DFT results

elementary step SiCl<sub>2</sub>SiCl<sub>3</sub>* → SiCl<sub>3</sub>* + SiCl<sub>2</sub>* on Ti<sub>5</sub>Si<sub>3</sub>(0001) with mixed Si/Ti termination
functional: rev-vdW-DF2
remark: the program warned about an electronic state
Si-Si distance in the transition state (breaking bond): 2.65 Å
magnitude of the transition state's imaginary frequency (rigid slab): 60 cm-1
net Bader charge on the adsorbate in the transition state: -1.10 e
zero-point correction to the forward barrier: -0.02 eV